Calculations on gaseous Ga(OH)2 (name: dihydroxogallium) with ωB97X-D3(BJ) yield a Hirshfeld charge on Ga of 0.45 e, a Hirshfeld charge per hydroxo ligand of -0.23 e, an unpaired spin population on gallium from Hirshfeld analysis of 0.71 and a Hirshfeld Nα − Nβ for each hydroxo ligand of 0.14.
With r²SCAN+rVV10 with HSE06 band edges, we obtain for a palladium dopant on a tungsten site in 2H-tungsten disulfide (at the chemical-potential limit giving the lowest formation energy, Δμ(Pd) = -0.85 eV, Δμ(W) = -2.56 eV (elemental references)) (remark: not checked against measurements) a defect formation energy at the valence band maximum (q = +1) of 3.14 eV, a defect formation energy at the valence band maximum (q = 0) of 3.23 eV, a defect formation energy at the valence band maximum (q = -1) of 3.96 eV, a defect formation energy at the valence band maximum (q = -2) of 5.36 eV and a midgap formation energy of 3.17 eV.
Calculations on a nonpolar o-phase (Pbcn) ZrO2 (011) film with 8 layers of metal ions and vacuum on both sides (hkl in the 5.0 × 5.6 × 5.2 Å cell setting, 2 H2O/38 Å² adsorbed on each face) with r²SCAN+rVV10 (remark: not checked against measurements; the Pbcn crystal isn't quite a minimum; it may have no barrier to the lower form; only metastable) yield an energy measured from the monoclinic (P21/c) bulk and a reservoir of free H2O at 0 K of 265.5 meV per cation and a ΔE above the lowest-energy configuration found for the same film of 123 meV per cation.
Calculations on VIr3 (space group Pm-3m) with r²SCAN+SOC (remark: not checked against measurements) yield an AFS (sum of spin-up and spin-down) of 27.5 Å⁻², an average Fermi velocity of 6.34 ×10⁵ m/s and a density of states at the Fermi level of 0.445 states/(eV atom).
With r²SCAN+rVV10, we obtain for a free-standing (001) film of 6 cation layers cut from polar orthorhombic (Pca21) HfO2 (polar axis c, with 1 H2O taken up on each face and 1 × (H⁺ taken off on the positive face and H⁺ added on the negative face) per 26 Å² cell) (remark: not checked against measurements) a CN_eff (cation layer 1 from the polarization's positive face) of 5.5, a CN_eff (cation layer 2 from the polarization's positive face) of 6.8, a CN_eff (cation layer 3 from the polarization's positive face) of 6.8, a CN_eff (cation layer 4 from the polarization's positive face) of 6.8, a CN_eff (cation layer 5 from the polarization's positive face) of 6.7 and a CN_eff (cation layer 6 from the polarization's positive face) of 6.3.
With r²SCAN+rVV10, we obtain for the reaction Hf(NO3)4 → HfN4O12* (with its ring open) at a full inhibitor layer of butanethiol (bound by BuSH → C4H9S* + ½ H2; 5.7 per nm²) on Ru(0001) (clean surface) (simulation cell cross-section 1.57 nm²) (remark: not checked against measurements; an unconfirmed saddle; the inhibitors move aside, over an unknown barrier) a ΔETS (vs. separated reactants) of 1.61 eV.
With transition-state theory on r²SCAN+rVV10 (no better than guessing on published processes), we obtain for the initial uptake of (1-ethyl-1,4-cyclohexadiene)(ethylbenzene)ruthenium after the inhibitor bis(dimethylamino)dimethylsilane (100 Pa; a layer with a one-molecule gap in each cell wherever it stays) on bare TiN(100) versus amorphous Si3N4 with 4.3 NH2 and 4.3 NH per nm² (precursor at 10 Pa) (remark: this method missed its lab check on sticking probabilities; first steps on ideal surfaces, not a film's selectivity; one patch of a glass that a learned potential made; the limits are for a further step that takes 1 s or no time; the slab has a lower form; this approach missed its lab check on selectivity; uptake on Si3N4 is rough; uptake on TiN(100) is rough) a lower limit of log10(uptake rate on TiN(100) / uptake rate on Si3N4) at 150 °C of 15.2 and an upper bound of the log10 uptake-rate ratio of TiN(100) to Si3N4 at 150 °C of 17.5.
With PBE0-D3(BJ)//ωB97X-D3(BJ), we obtain for the capture of a free electron by vapor-phase AlH2(NH2) with dissociation to AlH2⁻ + NH2 (remark: not checked against measurements) a thermochemical threshold Eth(0 K) of 3.46 eV.
Calculations on the bond scission of adsorbed BCl3 that gives BCl2* and Cl* on iridium (111) with r²SCAN+rVV10//rev-vdW-DF2 (remark: the same calculation in rev-vdW-DF2 missed its lab check) yield an activation energy from the adsorbed reactant of 0.09 eV and an energy of the activated complex relative to the reactant in the gas phase of -1.50 eV.
With r²SCAN+rVV10 on rescaled rev-vdW-DF2 geometries, we obtain for one bromine atom incorporated substitutionally on the tantalum sublattice 3.3 Å beneath the epsilon-TaN(10-11) surface terminated by nitrogen (remark: the same calculation in rev-vdW-DF2 missed its lab check on pure metals) a ΔE for host + HBr(g) → host with Br replacing one Ta + ½ H2(g) + Ta(s) of 7.30 eV.
With r²SCAN+rVV10, we obtain for the short-circuited W(110)/Pca2_1-ZrO2(001)/W(110) heterostructure (6 cation planes thick, bcc W strained to fit the film, abrupt single-domain model, polarization counted from cubic fluorite, planes counted from the interface that the polarization points away from) (remark: not checked against measurements) a layer-resolved density of states at EF for cation layer 1 of 0.088 per eV per cation, a layer-resolved density of states at EF for cation layer 2 of 0.0054 per eV per cation, a layer-resolved density of states at EF for cation layer 3 of 0.00029 per eV per cation, a layer-resolved density of states at EF for cation layer 4 of 0.00058 per eV per cation, a layer-resolved density of states at EF for cation layer 5 of 0.0079 per eV per cation and a layer-resolved density of states at EF for cation layer 6 of 0.19 per eV per cation.
With scalar-relativistic ωB97M-V, we obtain for an isolated pair of neutral Y and Ru atoms (lowest electronic state found, head-on collision, by centre-of-mass energy) (remark: not checked against measurements) a distance of closest approach at 1000 eV of 0.665 Å and a distance of closest approach at 3000 eV of 0.4725 Å.